PBE0-D3(BJ)//ωB97X-D3(BJ) gives the gas-phase dissociative electron attachment e⁻ + Ni(MeCp)(allyl) → Ni(allyl)⁻ + MeCp (remark: not checked against measurements) a thermodynamic threshold (T = 0 K) of 2.98 eV.
B2GP-PLYP-D3(BJ)//ωB97X-D3(BJ) predicts that dissociative electron attachment to gas-phase Sb(SH)3 producing Sb(SH)2⁻ and SH (remark: not checked against measurements) has a thermodynamic threshold (T = 0 K) of 0.73 eV.
ωB97M-V//ωB97X-D3(BJ) gives the gas-phase dissociative ionization e⁻ + ZrCp2 → ZrCp + Cp⁺ + 2 e⁻ (remark: not checked against measurements; a ground state's spin is unsure) a thermodynamic threshold (T = 0 K) of 13.24 eV.
B2GP-PLYP-D3(BJ)//ωB97X-D3(BJ) predicts that the gas-phase dissociative ionization e⁻ + acnac → CH3C(O)CHC(CH3)NCH2 + H⁺ + 2 e⁻ (parent molecule: the neutral radical of the 4-methylamino-3-penten-2-onato ligand) (remark: not checked against measurements) has a thermodynamic threshold (T = 0 K) of 15.35 eV.
r²SCAN-D4//ωB97X-D3(BJ) gives electron-impact cracking of CFCl2 gas to CFCl⁺ + Cl + 2e⁻ (remark: not checked against measurements) a thermodynamic threshold (T = 0 K) of 12.65 eV.
PBE0-D3(BJ)//ωB97X-D3(BJ) predicts that the gas-phase dissociative ionization e⁻ + BHMe → BMe⁺ + H + 2 e⁻ (remark: not checked against measurements) has a thermodynamic threshold (T = 0 K) of 11.85 eV.
CCSD(T)//ωB97X-D3(BJ) predicts that the gas-phase reaction e + AuBr3 → AuBr2⁺ + Br + 2e with rearrangement of the fragment ion (remark: not checked against measurements; a ground state's spin is unsure) has a thermodynamic threshold (T = 0 K) of 11.05 eV.
CCSD(T)//ωB97X-D3(BJ) predicts that the gas-phase dissociative electron attachment e⁻ + Zr(SiH3)4 → Zr(SiH3)3 + SiH3⁻ (remark: not checked against measurements) has a thermodynamic threshold (T = 0 K) of 1.00 eV.
PBE0-D3(BJ)//ωB97X-D3(BJ) predicts that the dissociative attachment process e + SiF3O → O⁻ + SiF3 in the gas phase (remark: not checked against measurements) has a thermodynamic threshold (T = 0 K) of 3.44 eV.
B2GP-PLYP-D3(BJ)//ωB97X-D3(BJ) predicts that the gas-phase dissociative electron attachment e⁻ + PHMe2 → PHMe + CH3⁻ (remark: not checked against measurements) has a thermodynamic threshold (T = 0 K) of 3.02 eV.
CCSD(T)//ωB97X-D3(BJ) predicts that the gas-phase dissociative electron attachment e⁻ + tmeda → CH3NCH2CH2N(CH3)2 + CH3⁻ (parent molecule: tetramethylethylenediamine) (remark: not checked against measurements) has a thermodynamic threshold (T = 0 K) of 3.22 eV.
ωB97M-V//ωB97X-D3(BJ) gives the electron-impact fragmentation of CF3OCH3 gas into the anion CF3O⁻ and the cation CH3⁺ (parent molecule: methyl trifluoromethyl ether) (remark: not checked against measurements) a thermodynamic threshold (T = 0 K) of 9.40 eV.
ωB97M-V//ωB97X-D3(BJ) gives the gas-phase ion-pair formation e⁻ + RhCp(N2) → RhCp⁻ + N2⁺ + e⁻ (remark: not checked against measurements; a ground state's spin is unsure) a thermodynamic threshold (T = 0 K) of 16.09 eV.
CCSD(T)//ωB97X-D3(BJ) gives the electron-induced loss of a singly charged iodine cation from gas-phase SiClBrI leaving neutral SiClBr and 2 free electrons (remark: not checked against measurements) a thermodynamic threshold (T = 0 K) of 11.58 eV.
PBE0-D3(BJ)//ωB97X-D3(BJ) predicts that the electron-induced loss of a singly charged chlorine cation from gas-phase ZrCl2(NH2) leaving neutral ZrCl(NH2) and 2 free electrons (remark: not checked against measurements; a ground state's spin is unsure) has a thermodynamic threshold (T = 0 K) of 18.34 eV.
ωB97M-V//ωB97X-D3(BJ) predicts that the gas-phase dissociative electron attachment e⁻ + Rh(acac)(cod) → Rh(cod) + acac⁻ (acac: acetylacetonato, cod: 1,5-cyclooctadiene) (remark: not checked against measurements) has a thermodynamic threshold (T = 0 K) of 1.57 eV.
PBE0-D3(BJ)//ωB97X-D3(BJ) predicts that the gas-phase dissociative electron attachment e⁻ + ZnCpCl → ZnCp⁻ + Cl (remark: not checked against measurements) has a thermodynamic threshold (T = 0 K) of 2.54 eV.
PBE0-D3(BJ)//ωB97X-D3(BJ) gives the electron-induced loss of a singly charged chlorine cation from gas-phase WCl5 leaving neutral WCl4 and 2 free electrons (remark: not checked against measurements) a thermodynamic threshold (T = 0 K) of 15.76 eV.
B2GP-PLYP-D3(BJ)//ωB97X-D3(BJ) gives the gas-phase dissociative ionization e⁻ + SiF3Br → SiF3 + Br⁺ + 2 e⁻ (remark: not checked against measurements) a thermodynamic threshold (T = 0 K) of 15.84 eV.
ωB97M-V//ωB97X-D3(BJ) predicts that the gas-phase dissociative ionization e⁻ + InF3(thf) → InF3⁺ + THF + 2 e⁻ (thf: tetrahydrofuran) (remark: not checked against measurements) has a thermodynamic threshold (T = 0 K) of 14.28 eV.
CCSD(T)//ωB97X-D3(BJ) gives the gas-phase dissociative ionization e⁻ + PH2(OMe) → PH2 + OCH3⁺ (rearranged) + 2 e⁻ (remark: not checked against measurements) a thermodynamic threshold (T = 0 K) of 10.52 eV.
ωB97M-V//ωB97X-D3(BJ) gives the dissociative attachment process e + FeH(CO) → H⁻ + Fe(CO) in the gas phase (remark: not checked against measurements; a ground state's spin is unsure) a thermodynamic threshold (T = 0 K) of 2.51 eV.
CCSD(T)//ωB97X-D3(BJ) predicts that the gas-phase dissociative electron attachment e⁻ + Sb(iPr)Cl2 → SbCl2⁻ + iPr (remark: not checked against measurements; a ground state's spin is unsure) has a thermodynamic threshold (T = 0 K) of 0.44 eV.
r²SCAN-D4//ωB97X-D3(BJ) predicts that the H-loss channel forming SiFBr⁻ in DEA to gaseous SiHFBr (remark: not checked against measurements) has a thermodynamic threshold (T = 0 K) of 1.01 eV.
CCSD(T)//ωB97X-D3(BJ) predicts that the gas-phase DEA channel In(PH3) + e⁻ → In⁻ + PH3 (remark: not checked against measurements; an atom's spin-orbit lowering may be too small) has a thermodynamic threshold (T = 0 K) of -0.27 eV.
CCSD(T)//ωB97X-D3(BJ) predicts that the gas-phase ion-pair formation e⁻ + SiMe2(OiPr) → SiMe2⁻ + OiPr⁺ (rearranged) + e⁻ (remark: not checked against measurements) has a thermodynamic threshold (T = 0 K) of 9.08 eV.
B2GP-PLYP-D3(BJ)//ωB97X-D3(BJ) predicts that the electron-induced cleavage of a free TiF2(NH2) molecule into neutral TiF2, the NH2⁺ fragment ion and 2 outgoing electrons (remark: not checked against measurements) has a thermodynamic threshold (T = 0 K) of 15.16 eV.
B2GP-PLYP-D3(BJ)//ωB97X-D3(BJ) gives the gas-phase ion-pair formation e⁻ + TaO(OMe)2 → Ta(OMe)2⁺ + O⁻ + e⁻ (remark: not checked against measurements; a ground state's spin is unsure) a thermodynamic threshold (T = 0 K) of 12.97 eV.
r²SCAN-D4//ωB97X-D3(BJ) gives electron-impact cracking of GeHF gas to GeF⁺ + H + 2e⁻ (remark: not checked against measurements) a thermodynamic threshold (T = 0 K) of 10.39 eV.
ωB97M-V//ωB97X-D3(BJ) predicts that the gas-phase dissociative ionization e⁻ + AlH(NEt2) → Al(NEt2)⁺ + H + 2 e⁻ (remark: not checked against measurements) has a thermodynamic threshold (T = 0 K) of 9.29 eV.
r²SCAN-D4//ωB97X-D3(BJ) predicts that the reaction Rh(SiH3)(CO)4(g) + e⁻ → Rh(SiH3)(CO)3⁺(g) + CO(g) + 2e⁻ (remark: not checked against measurements) has a thermodynamic threshold (T = 0 K) of 9.30 eV.
PBE0-D3(BJ)//ωB97X-D3(BJ) predicts that the gas-phase dissociative ionization e⁻ + WOF4(OMe2) → WF4(OMe2) + O⁺ + 2 e⁻ (remark: not checked against measurements) has a thermodynamic threshold (T = 0 K) of 21.10 eV.